| formula | case | functional | remark | lower-bound log₁₀ uptake-rate ratio, NiAl(110)/SiO₂, at 150 °C | lower-bound log₁₀ uptake-rate ratio, NiAl(110)/SiO₂, at 250 °C | lower-bound log₁₀ uptake-rate ratio, NiAl(110)/SiO₂, at 350 °C | upper bound on log10(r_NiAl(110)/r_SiO₂) at 150 °C | upper bound on log10(r_NiAl(110)/r_SiO₂) at 250 °C | upper bound on log10(r_NiAl(110)/r_SiO₂) at 350 °C |
|---|---|---|---|---|---|---|---|---|---|
| bare NiAl(110) versus amorphous SiO2 with 4.1 OH per nm² | initial uptake of (cyclopentadienyl)tris(dimethylamido)hafnium with no inhibitor, precursor at 10 Pa | transition-state theory on optB88-vdW//r²SCAN+rVV10 (no better than guessing on published processes) | r2SCAN+rVV10 missed its lab check on sticking probabilities; first steps on ideal surfaces, not a film's selectivity; one patch of a glass that a learned potential made; the limits are for a further step that takes 1 s or no time; the slab has a lower form; this approach missed its lab check on selectivity; uptake on NiAl(110) may be too high | -6.9 | -7.1 | -7.2 | -1.1 | -2.8 | -3.9 |